{"formula": "CoSn4", "sg": "Ccce, No. 68", "case": "(110)-oriented surface, film thickness 5.4 Å", "xc": "hybrid DFT (HSE06)", "E_vac − EF [eV]": 4.40}
{"formula": "SnGeSi4", "sg": "I-4m2, No. 119", "case": "neutral germanium-on-tin antisite (Ge_Sn), pure-element reservoirs, 30-atom supercell", "xc": "hybrid DFT (HSE06)", "remark": "doubtful: it includes the strain energy of another functional's geometry", "E_form [eV]": -0.38}
{"formula": "Fe5CoGe6", "sg": "P2/m", "case": "Sn substituting for Ge (next to 2 Co and 4 Fe), 1 in 12", "xc": "BEEF-vdW", "remark": "doubtful: the result may owe much to the strain of another method's geometry", "net μ_spin per cell [μ_B]": 14.66, "maximum local spin moment [μ_B]": 1.698}
{"formula": "RbKNaSb", "sg": "P-3m1", "case": "(10-10) surface, 14.6 Å film", "xc": "DFT (PBEsol)", "surface energy σ [J/m²]": 0.47}
{"formula": "ZrFe2Sn", "sg": "Fm-3m", "xc": "hybrid DFT (HSE06)", "volume per atom [A^3/atom]": 14.7}
{"formula": "MgBrAt", "sg": "C2/m", "case": "sheet, 1 layer", "xc": "PET-MAD-S 1.6+D3(BJ) (machine-learned potential)", "formation energy [eV atom⁻¹]": -1.42}
{"formula": "Y2SiSe", "sg": "R-3m", "case": "(10-10) surface, 7.0 Å film", "xc": "DFT (PBEsol)", "E_vac − EF [eV]": 3.72}
{"formula": "Cs2IrClBr5", "sg": "I4mm", "case": "(100) surface, 3.7 Å film", "xc": "DFT (r2SCAN)", "maximum local spin moment [μ_B]": 0.607}
{"formula": "Pb3SnSe2Te2", "sg": "R3m", "case": "I substituting for Te (next to 6 Pb), 1 in 8", "xc": "hybrid DFT (HSE06)", "remark": "doubtful: it includes the strain energy of another functional's geometry", "substitution energy [eV]": 0.36}
{"formula": "ScPdIn2", "case": "(001)-oriented film, film thickness ~11 Å, plane indexed on the ordered lattice", "xc": "hybrid DFT (HSE06)", "DOS near EF (about ±0.2 eV) [states/eV per atom]": 0.434}
{"formula": "Mg14MnGa", "sg": "P-6m2, No. 187", "case": "neutral gallium-on-magnesium antisite (Ga_Mg) (next to 1 Ga, 10 Mg and 1 Mn), supercell of 48 atoms", "xc": "DFT (PBEsol)", "DOS near EF (about ±0.4 eV) [states/eV per atom]": 0.455, "spin polarisation near the Fermi level [%]": -22.14, "maximum local spin moment [μ_B]": 3.832}
{"formula": "Rh6Al2B", "sg": "Fm-3m", "case": "(111) surface, 13.5 Å film", "xc": "hybrid DFT (HSE06)", "E_vac − EF [eV]": 4.78}
{"formula": "Cd7HgS7Se", "sg": "R3m, No. 160", "case": "neutral selenium-on-sulfur antisite (Se_S) (site 6 of 7), pure-element reservoirs, 48-atom supercell", "xc": "DFT (PBEsol)", "E_form [eV]": 0.18}
{"formula": "Zn4STe3", "sg": "P3m1", "case": "Ga substituting for Zn (site 4 of 4), 1 in 16", "xc": "hybrid DFT (HSE06)", "remark": "doubtful: it includes the strain energy of another functional's geometry", "substitution energy [eV]": 1.41}
{"formula": "IrNi3Se8", "case": "free-standing 2D crystal", "xc": "BLYP", "DOS near EF (about ±0.4 eV) [states/eV per atom]": 0.517}
{"formula": "YSiO", "sg": "R-3m, No. 166", "case": "(11-20)-oriented surface, film thickness 3.8 Å", "xc": "EV93", "electron affinity χ [eV]": 2.91}